Calculated properties

| compound | space group | functional | result |
|---|---|---|---|
| ordered MgW0.5Mo0.5O3 | P1 | DFT-HSE06 | maximum magnitude of the atomic-sphere moment μ(Mo) 1.68 μB; maximum magnitude of the atomic-sphere moment μ(W) 0.41 μB |
| PaIn2HgBr6 | C2 | DFT-HSE06 | calculated band gap E_g 0.53 eV |
| GaInZnTe4 | I-4 | r²SCAN+rVV10 shifted to the HSE06 gap | calculated absorption edge offset above E_g 0.06 eV; direct absorption edge (α = 10 μm⁻¹) 2.62 eV; α_direct at λ = 589 nm 2.5 per μm; ideal solar cell efficiency for a 0.5 μm thick absorber with direct absorption only 22.9 % |
| AlSc6P2Se3 | C2/m | DFT-r2SCAN | imaginary dielectric function ε_2 (interband only) at 0.5 eV 29; imaginary dielectric function ε_2 (interband only) at 0.75 eV 19; imaginary dielectric function ε_2 (interband only) at 1 eV 18; imaginary dielectric function ε_2 (interband only) at 1.25 eV 16; imaginary dielectric function ε_2 (interband only) at 1.5 eV 13; imaginary dielectric function ε_2 (interband only) at 2 eV 9.5 |